First-principles data

ordered In0.75Al0.25As in P-43m, Ta in an interstitial position (Ta_i), atomically ordered alloy by r2SCAN+rVV10 (remark: the spin is unsure; a lower state may be missing) => unpaired electron number in the q = +5 state 0.0, unpaired electron number in the q = +4 state 1, unpaired electron number in the q = +3 state 2, unpaired electron number in the q = +1 state 2, local magnetic moment on the Ta atom in charge state +4, within its PAW sphere 0.54 μ_B, local magnetic moment on the Ta atom in charge state +3, within its PAW sphere 0.90 μ_B
ordered Sc0.125Al0.875N in Cm, W on the Sc site (WSc), atomically ordered alloy by DFT (r2SCAN) (remark: the spin is unsure) => unpaired electron number in the q = +3 state 0.0, unpaired electron number in the q = +2 state 1, unpaired electron number in the q = +1 state 2, unpaired electron number in the q = 0 state 3, local magnetic moment on the W atom in charge state +2, within its PAW sphere 0.78 μ_B, local magnetic moment on the W atom in charge state +1, within its PAW sphere 1.56 μ_B
rhombohedral molybdenum disulphide, Na on the Mo site (NaMo) by r2SCAN+rVV10 (remark: the spin is unsure) => unpaired electron number in the q = 0 state 1, unpaired electron number in the q = -2 state 1, unpaired electron number in the q = -3 state 0.0, local magnetic moment on the Na atom in charge state 0, within its PAW sphere 0.00 μ_B, local magnetic moment on the Na atom in charge state -2, within its PAW sphere 0.00 μ_B
alpha-aluminium fluoride in R-3c, B in an interstitial position (B_i) by DFT (r2SCAN) (remark: the spin is unsure; a lower state may be missing) => unpaired electron number in the q = +3 state 0.0, unpaired electron number in the q = +1 state 0.0, unpaired electron number in the q = 0 state 1, unpaired electron number in the q = -1 state 0.0, local magnetic moment on the B atom in charge state 0, within its PAW sphere 0.32 μ_B
α-aluminum oxide, Re on the Al site (ReAl) by DFT (r2SCAN) (remark: the spin is unsure) => unpaired electron number in the q = +4 state 0.0, unpaired electron number in the q = +3 state 1, unpaired electron number in the q = +2 state 2, unpaired electron number in the q = +1 state 3, unpaired electron number in the q = 0 state 2, unpaired electron number in the q = -1 state 1
Al7BN8 in Cm, As in an interstitial position (As_i), atomically ordered alloy by DFT (r2SCAN) (remark: the spin is unsure; a lower state may be missing) => unpaired electron number in the q = -3 state 0.0, local magnetic moment on the As atom in charge state +2, within its PAW sphere 0.21 μ_B, local magnetic moment on the As atom in charge state 0, within its PAW sphere 0.32 μ_B, local magnetic moment on the As atom in charge state -2, within its PAW sphere 0.03 μ_B
cubic BAs in F-43m, P on B's site by DFT (r2SCAN) => unpaired electron number in the q = +2 state 0.0, unpaired electron number in the q = +1 state 1, unpaired electron number in the q = 0 state 0.0, local magnetic moment on the P atom in charge state +1, within its PAW sphere 0.11 μ_B
ordered Hf0.5Zr0.5O2 in Cmmm, Mg on the Hf site (MgHf) by DFT (r2SCAN) => unpaired electron number in the q = 0 state 0.0, unpaired electron number in the q = -1 state 1, unpaired electron number in the q = -2 state 0.0
silicon, Zn in an interstitial position (Zn_i) by DFT (r2SCAN) (remark: the spin is unsure; a lower state may be missing) => unpaired electron number in the q = +2 state 0.0, unpaired electron number in the q = +1 state 1, unpaired electron number in the q = 0 state 0.0, local magnetic moment on the Zn atom in charge state +1, within its PAW sphere 0.16 μ_B
magnesia, P on the O site (PO) by DFT (r2SCAN) (remark: the spin is unsure) => unpaired electron number in the q = +5 state 0.0, unpaired electron number in the q = +3 state 0.0, unpaired electron number in the q = +1 state 2, unpaired electron number in the q = 0 state 1, unpaired electron number in the q = -1 state 0.0, local magnetic moment on the P atom in charge state +1, within its PAW sphere 0.68 μ_B
zinc-blende boron phosphide, Cl on the P site (ClP) by DFT (r2SCAN) => unpaired electron number in the q = +2 state 0.0, unpaired electron number in the q = +1 state 1, unpaired electron number in the q = 0 state 0.0, local magnetic moment on the Cl atom in charge state +1, within its PAW sphere 0.05 μ_B
disilicon dinitride oxide in Cmc21, Cl in an interstitial position (Cl_i) by DFT (r2SCAN) (remark: the spin is unsure; a lower state may be missing) => unpaired electron number in the q = +1 state 0.0, unpaired electron number in the q = 0 state 1, unpaired electron number in the q = -1 state 0.0, local magnetic moment on the Cl atom in charge state 0, within its PAW sphere 0.52 μ_B
tetragonal PTO, Ta on the Pb site (TaPb) by DFT (r2SCAN) (remark: the spin is unsure) => unpaired electron number in the q = +3 state 0.0, unpaired electron number in the q = +2 state 1
CuAu-I Ga0.5Al0.5As, Ir on the Al site (IrAl), atomically ordered alloy by DFT (r2SCAN) (remark: the spin is unsure; a lower state may be missing) => unpaired electron number in the q = +1 state 1, local magnetic moment on the Ir atom in charge state +1, within its PAW sphere 0.40 μ_B
polar orthorhombic zirconium dioxide, Sr on the Zr site (SrZr) by DFT (r2SCAN) => unpaired electron number in the q = 0 state 0.0, unpaired electron number in the q = -1 state 1, unpaired electron number in the q = -2 state 0.0
boron carbide in Cm, Fe in an interstitial position (Fe_i) by DFT (r2SCAN) (remark: a lower state may be missing) => unpaired electron number in the q = +1 state 3, unpaired electron number in the q = 0 state 2, unpaired electron number in the q = -1 state 1, unpaired electron number in the q = -2 state 0.0, local magnetic moment on the Fe atom in charge state +1, within its PAW sphere 2.19 μ_B, local magnetic moment on the Fe atom in charge state 0, within its PAW sphere 1.58 μ_B